Calculated properties

Task: estimate the r²SCAN result for CdGa4As4Se (R3m).
Answer: electron mass (in the ab plane) 0.054 m_e and electron mass (along c) 0.065 m_e

Task: estimate the r²SCAN result for K2Mg2PoO6 (C2/m).
Answer: electron mass (along b) 0.63 m_e, electron mass (at 7° from a) 0.65 m_e and electron mass (at 7° from the normal to the ab plane) 1.2 m_e

Q: What does r2SCAN+rVV10 give for ordered Cd0.5Zn0.5Te (Cm)?
A: The electron mass (at 12° from the normal to the bc plane) is 0.10 m_e, the electron mass (along b) is 0.12 m_e and the electron mass (at 12° from c) is 0.13 m_e.

Q: What does r²SCAN give for MgInRhO4 (P4_122)?
A: The electron mass (in the ab plane) is 0.47 m_e and the electron mass (along c) is 0.45 m_e.

Q: What does r²SCAN give for SrMg2FeH8 (P-3m1)?
A: The electron mass (in the ab plane) is 0.86 m_e and the electron mass (along c) is 0.70 m_e.

Task: estimate the r2SCAN+U result for MnAlO3 (P-1).
Answer: electron mass (at 8° from c) 4.0 m_e and electron mass (at 14° from [11−1]) 7.8 m_e

Q: What does r²SCAN give for ordered PbZr0.75Ti0.25O3 (P1)?
A: The electron mass (at 13° from the normal to the bc plane) is 1.2 m_e, the electron mass (at 12° from b) is 3.0 m_e and the electron mass (at 7° from the normal to the ab plane) is 9.8 m_e.

Q: What does r2SCAN+rVV10 give for C15H12N4O (P-1)?
A: The electron mass (along a) is 5.1 m_e and the electron mass (at 10° from b) is 36 m_e.

Q: What does r2SCAN+rVV10 give for C14H14N2O3 (P-1)?
A: The electron mass (at 5° from [110]) is 1.4 m_e and the electron mass (at 25° from [1−10]) is 22 m_e.

Task: estimate the r2SCAN+rVV10 result for C9H15NO7S (P1).
Answer: electron mass (at 16° from [1−10]) 0.88 m_e, electron mass (at 13° from [11−1]) 0.99 m_e and electron mass (at 17° from [101]) 2.4 m_e

Q: What does r2SCAN+rVV10 give for (ClF)(Cl2)2 (Cm)?
A: The electron mass (at 21° from [10−1]) is 5.4 m_e, the electron mass (along [101]) is 9.1 m_e and the electron mass (along b) is 11 m_e.

Q: What does r2SCAN+U give for TiV2MoO6 (R3)?
A: The electron mass (in the ab plane) is 16 m_e.

Q: What does r2SCAN+rVV10 give for Ga2SbSe4 (P4/nnc)?
A: The electron mass (in the ab plane) is 0.75 m_e and the electron mass (along c) is 0.43 m_e.

Task: estimate the r2SCAN+rVV10 result for Sr11P10 (Immm).
Answer: electron mass (along b) 0.39 m_e and electron mass (along a) 0.80 m_e

Task: estimate the r2SCAN+rVV10 result for NaYAt4 (P2/m).
Answer: electron mass (along b) 0.30 m_e, electron mass (at 13° from a) 26 m_e and electron mass (at 13° from the normal to the ab plane) 41 m_e

Q: What does r²SCAN give for TiV2Se4 (Fdd2)?
A: The electron mass (along a) is 1.7 m_e, the electron mass (along b) is 2.5 m_e and the electron mass (along c) is 3.5 m_e.

Q: What does r2SCAN+rVV10 give for Ba2PoF2 (I4/mmm)?
A: The electron mass (in the ab plane) is 0.72 m_e and the electron mass (along c) is 0.58 m_e.

Task: estimate the r²SCAN result for Li4PtHfO6 (C2).
Answer: electron mass (at 6° from [101]) 1.2 m_e, electron mass (along b) 3.9 m_e and electron mass (at 6° from [10−1]) 11 m_e

Task: estimate the r²SCAN result for CTAS (CTAS).
Answer: electron mass (in the ab plane) 35 m_e and electron mass (along c) 1.1 m_e

Task: estimate the r2SCAN+rVV10 result for ordered In0.5Al0.5Te (I-42d).
Answer: electron mass (in the ab plane) 0.33 m_e and electron mass (along c) 0.48 m_e

Task: estimate the r²SCAN result for PrPmV2O8 (I-4m2).
Answer: electron mass (in the ab plane) 1.3 m_e and electron mass (along c) 0.96 m_e

Task: estimate the r²SCAN result for PbAuO2 (P-1).
Answer: electron mass (at 18° from [1−11]) 0.27 m_e, electron mass (at 9° from [110]) 0.39 m_e and electron mass (at 16° from [1−1−1]) 2.4 m_e

Task: estimate the r2SCAN+rVV10 result for CuHgSeBr (Pmma).
Answer: electron mass (along a) 0.24 m_e, electron mass (along c) 0.37 m_e and electron mass (along b) 0.59 m_e

Task: estimate the r²SCAN result for RbHClF (Ima2).
Answer: electron mass (along a) 0.48 m_e, electron mass (along b) 0.48 m_e and electron mass (along c) 0.49 m_e

Task: estimate the r2SCAN+rVV10 result for silver telluride (Ag2Te) (P-3m1).
Answer: electron mass (in the ab plane) 0.039 m_e and electron mass (along c) 0.24 m_e
In experiments on Ag2Te (β, Fm-3m), the electron mass is 0.11 m_e.

Q: What does r2SCAN+rVV10 give for C30H28Cl2N4O2Pt (P-1)?
A: The electron mass (at 4° from [1−10]) is 3.4 m_e and the electron mass (at 9° from the normal to the ab plane) is 28 m_e.

Task: estimate the r²SCAN result for BaZn2(BO3)2 (P-1).
Answer: electron mass (at 16° from the normal to the bc plane) 0.46 m_e, electron mass (at 7° from [01−1]) 0.50 m_e and electron mass (at 7° from [111]) 0.61 m_e

Task: estimate the r2SCAN+U result for CaCrSiO5 (C2/c).
Answer: electron mass (along c) 0.33 m_e, electron mass (normal to the bc plane) 8.7 m_e and electron mass (along b) 14 m_e

Q: What does r²SCAN give for AgCuZrSe3 (Cmcm)?
A: The electron mass (along a) is 0.31 m_e, the electron mass (along b) is 0.54 m_e and the electron mass (along c) is 2.8 m_e.

Task: estimate the r²SCAN result for AcPuPO2 (Cmcm).
Answer: electron mass (along a) 0.21 m_e and electron mass (along c) 1.2 m_e

Task: estimate the r²SCAN result for ScIn(BO3)2 (R-3).
Answer: electron mass (in the ab plane) 0.68 m_e and electron mass (along c) 0.97 m_e

Task: estimate the r2SCAN+rVV10 result for C15H13ClNO2PSe (P-1).
Answer: electron mass (at 16° from a) 5.6 m_e and electron mass (at 17° from the normal to the ac plane) 8.6 m_e